Calculated properties

[harmonic transition-state theory on optB88-vdW//rev-vdW-DF2] N₂H₄* → 2 NH₂* on Ru(101̄1) (remark: the same calculation in rev-vdW-DF2 missed its lab check on barriers): log10(k_f/s⁻¹) at 200 °C = 10.3, log10(k_f/s⁻¹) at 300 °C = 10.8, log10(k_f/s⁻¹) at 400 °C = 11.1, log10(k_rev/s⁻¹) at 300 °C, per site at unit coverages = -8.4, log10 of the reaction probability per gas-surface collision at 300 °C = 0.0
[harmonic transition-state theory on RPBE//rev-vdW-DF2] SiH₂OC(CH₃)(CHC(CH₃)(O))* → acac* + SiH₂* on Rh(211), acac: acetylacetonate (remark: the barrier may be too low, as DFT didn't follow the whole path): log10(k_f/s⁻¹) at 200 °C = 7.7, log10(k_f/s⁻¹) at 300 °C = 8.9, log10(k_f/s⁻¹) at 400 °C = 9.7, log10(k_rev/s⁻¹) at 300 °C, per site at unit coverages = 6.4
[harmonic transition-state theory on RPBE//rev-vdW-DF2] Hf(NH₂)Cl₂(a) → Hf(NH₂)Cl(a) + Cl(a) on HfN(100)-Hf/N: log10(k_f/s⁻¹) at 200 °C = 9.4, log10(k_f/s⁻¹) at 300 °C = 9.9, log10(k_f/s⁻¹) at 400 °C = 10.3
[harmonic transition-state theory on RPBE//rev-vdW-DF2] CH₃C(C)NC* dissociation into CH₃CC* and CN* on the Al/Co-terminated CoAl(110) surface (remark: the program warned about an electronic state): log10(k_f/s⁻¹) at 200 °C = 3.1, log10(k_f/s⁻¹) at 300 °C = 4.8, log10(k_f/s⁻¹) at 400 °C = 6.0
[harmonic transition-state theory on optB88-vdW//rev-vdW-DF2] reaction CoCp(CO)2* → Co(CO)2* + (Cp)* on Si-terminated CoSi2(111) (remark: the same calculation in rev-vdW-DF2 missed its lab check on barriers; DFT didn't follow the whole path): log10(k_f/s⁻¹) at 200 °C = 6.3, log10(k_f/s⁻¹) at 300 °C = 7.5, log10(k_f/s⁻¹) at 400 °C = 8.4, log10(k_rev/s⁻¹) at 300 °C, per site at unit coverages = 0.5, log10 of the reaction probability per gas-surface collision at 300 °C = -0.2
[harmonic transition-state theory on RPBE//rev-vdW-DF2] CH₃(a) → CH₂(a) + H(a) on the Mo(111) facet: log10(k_f/s⁻¹) at 200 °C = 6.0, log10(k_f/s⁻¹) at 300 °C = 7.2, log10(k_f/s⁻¹) at 400 °C = 8.0, log10(k_rev/s⁻¹) at 300 °C, per site at unit coverages = 5.5
[harmonic transition-state theory on optB88-vdW//rev-vdW-DF2] elementary step MoBr₄* + SiCl₃* → MoBr₃* + SiBrCl₃* on Si-terminated Mo₃Si(110) (remark: the same calculation in rev-vdW-DF2 missed its lab check on barriers): log₁₀(k_1/s⁻¹), forward step, per site with θ = 1 for each adsorbed reactant, T = 200 °C = 3.1, log₁₀(k_1/s⁻¹), forward step, per site with θ = 1 for each adsorbed reactant, T = 300 °C = 4.8, log₁₀(k_1/s⁻¹), forward step, per site with θ = 1 for each adsorbed reactant, T = 400 °C = 5.9
[harmonic transition-state theory on RPBE//rev-vdW-DF2] the reaction CoCp(CO)* → Co(CO)* + (Cp)* on Co/Si-terminated CoSi(100): log10(k_f/s⁻¹) at 200 °C = -0.3, log10(k_f/s⁻¹) at 300 °C = 2.2, log10(k_f/s⁻¹) at 400 °C = 3.9, log10(k_rev/s⁻¹) at 300 °C, per site at unit coverages = 8.8
[harmonic transition-state theory on optB88-vdW//rev-vdW-DF2] step TaF₂* + H* → TaF* + HF* on Al₃Ta(110) with Al termination (remark: the same calculation in rev-vdW-DF2 missed its lab check on barriers; the saddle is only one stage's, and another may be higher; DFT didn't follow the whole path): log₁₀(k_1/s⁻¹), forward step, per site with θ = 1 for each adsorbed reactant, T = 200 °C = -6.7, log₁₀(k_1/s⁻¹), forward step, per site with θ = 1 for each adsorbed reactant, T = 300 °C = -3.2, log₁₀(k_1/s⁻¹), forward step, per site with θ = 1 for each adsorbed reactant, T = 400 °C = -0.8, log10(k_rev/s⁻¹) at 300 °C, per site at unit coverages = 10.2
[harmonic transition-state theory on optB88-vdW//rev-vdW-DF2] surface reaction CH₃CH(CH₃)NCHCNC(CH₂)CH₃* → CH₃CH(CH₂)NCHCNC(CH₂)CH₃* + H* on the Ni-terminated δ-Ni₂Si(100) surface (axes b < a < c) (remark: the same calculation in rev-vdW-DF2 missed its lab check on barriers): log10(k_f/s⁻¹) at 200 °C = 1.7, log10(k_f/s⁻¹) at 300 °C = 3.4, log10(k_f/s⁻¹) at 400 °C = 4.7, log10(k_rev/s⁻¹) at 300 °C, per site at unit coverages = 8.7
[harmonic transition-state theory on rev-vdW-DF2] the reaction CH3C(CH2)CH3* → CH3C(CH)CH3* + H* on W(110) (remark: this method missed its lab check on barriers): log10(k_f/s⁻¹) at 200 °C = 9.9, log10(k_f/s⁻¹) at 300 °C = 10.5, log10(k_f/s⁻¹) at 400 °C = 11.0, log10(k_rev/s⁻¹) at 300 °C, per site at unit coverages = 5.3, log10 of the reaction probability per gas-surface collision at 300 °C = 0.0
[harmonic transition-state theory on RPBE//rev-vdW-DF2] CH₂CHCCH₂(a) → CH₂CCHCH(a) + H(a) on the Ir(111) facet: log10(k_f/s⁻¹) at 200 °C = 6.5, log10(k_f/s⁻¹) at 300 °C = 7.6, log10(k_f/s⁻¹) at 400 °C = 8.4, log10(k_rev/s⁻¹) at 300 °C, per site at unit coverages = 7.5
[harmonic transition-state theory on optB88-vdW//rev-vdW-DF2] AlH(CH₃)(a) → Al(CH₃)(a) + H(a) on NiAl(110)-Al/Ni (remark: the same calculation in rev-vdW-DF2 missed its lab check on barriers): log10(k_f/s⁻¹) at 200 °C = 12.4, log10(k_f/s⁻¹) at 300 °C = 12.5, log10(k_f/s⁻¹) at 400 °C = 12.7, log10(k_rev/s⁻¹) at 300 °C, per site at unit coverages = 11.6
[harmonic transition-state theory on RPBE//rev-vdW-DF2] elementary step Ni(CH₃CH(CH₃)NCHCNCH(CH₃)CH₃)_ad → Ni_ad + CH₃CH(CH₃)NCHCNCH(CH₃)CH₃_ad on silicon-terminated NiSi₂(111) (remark: no saddle, as the path falls straight to the products): log10(k_f/s⁻¹) at 200 °C = 3.5, log10(k_f/s⁻¹) at 300 °C = 5.0, log10(k_f/s⁻¹) at 400 °C = 6.1, log10(k_rev/s⁻¹) at 300 °C, per site at unit coverages = 5.3
[harmonic transition-state theory on optB88-vdW//rev-vdW-DF2] the reaction CH3CH2OH* + Cl* → CH3CH2O* + HCl* on Ni(111) (remark: the same calculation in rev-vdW-DF2 missed its lab check on barriers): log₁₀(k_1/s⁻¹), forward step, per site with θ = 1 for each adsorbed reactant, T = 200 °C = 0.5, log₁₀(k_1/s⁻¹), forward step, per site with θ = 1 for each adsorbed reactant, T = 300 °C = 2.7, log₁₀(k_1/s⁻¹), forward step, per site with θ = 1 for each adsorbed reactant, T = 400 °C = 4.2, log10(k_rev/s⁻¹) at 300 °C, per site at unit coverages = 9.5
[harmonic transition-state theory on RPBE//rev-vdW-DF2] elementary step Al(C₂H₅)₃Cl* + ScCl₂* → Al(C₂H₅)₂Cl* + Sc(C₂H₅)Cl₂* on Al/Sc-terminated Al₃Sc(111) (remark: the saddle is only one stage's, and another may be higher; DFT didn't follow the whole path): log₁₀(k_1/s⁻¹), forward step, per site with θ = 1 for each adsorbed reactant, T = 200 °C = 9.5, log₁₀(k_1/s⁻¹), forward step, per site with θ = 1 for each adsorbed reactant, T = 300 °C = 10.0, log₁₀(k_1/s⁻¹), forward step, per site with θ = 1 for each adsorbed reactant, T = 400 °C = 10.4, log10(k_rev/s⁻¹) at 300 °C, per site at unit coverages = 5.1